hexagonal La2O3 (P-3m1), at 7.5 GPa
functional: DFT (PBEsol)
calculated smallest direct gap: 3.849 eV
measured: La2O3 (C-form, Ia-3): optical gap 5.6 eV (film, onset of strong absorption, UV absorption edge)

Al$_2$GaP$_2$Sb (I$\bar{4}$m2, No. 119)
functional: HSE06@PBE
calculated smallest direct gap: 1.736 eV

GeHfNi (F$\bar{4}$3m, No. 216)
functional: GW (G₀W₀@PBE)
calculated smallest direct gap: 1.956 eV

Sr$_2$NH (strontium nitride hydride) (R$\bar{3}$m, No. 166)
functional: PBE+D4
calculated smallest direct gap: 1.790 eV

Al$_2$AsGaP$_2$ (P3m1, No. 156)
functional: GW (G₀W₀@PBE)
calculated smallest direct gap: 2.464 eV

rhombohedral sodium azide, pressure: 10 GPa
functional: GW (G₀W₀@PBE)
calculated smallest direct gap: 7.795 eV

zinc-blende ZnS, +2.4% biaxial (001) strain at constant perpendicular cell length
functional: LDA (VWN)
calculated smallest direct gap: 1.730 eV
measured: unstrained ZnS (zincblende, F-43m): band gap 3.66 eV (300 K)

ZnO (F-43m), +1% biaxial strain in the (001) plane
functional: PBE0@PBE
calculated smallest direct gap: 3.124 eV
measured: unstrained ZnO (zinc blende, F-43m): band gap 3.27 eV